Within r2SCAN+D4, magnesium telluride (R3m) (remark: without LO-TO splitting) is found to have a highest zone-center phonon of 282 cm-1. Within PBEsol, Ni4AuGa3 (P4/mmm) (remark: without LO-TO splitting) is found to have a highest zone-center phonon of 266 cm-1. lead niobate (C2/m) (-1.5% biaxial strain parallel to (001)) was studied in r2SCAN (remark: without LO-TO splitting), where its highest zone-center phonon equals 836 cm-1. RbTl2InBr4 (P2/m) was studied in PBEsol (remark: without LO-TO splitting), where its highest zone-center phonon equals 98 cm-1.